{"compound": "zinc-blende SiC", "system": "Pt replacing C (Pt_C), q = +2, without phonon-carrier scattering", "method": "r2SCAN + T-matrix and Boltzmann transport", "remark": "this method missed its lab check on dopants that give free carriers; the defect's scattering is probably a little low", "threshold defect concentration (lowering the lattice thermal conductivity at 300 K by 10%) [cm⁻³]": 2.8e+18, "threshold defect concentration (lowering the lattice thermal conductivity at 300 K by 50%) [cm⁻³]": 4.1e+19}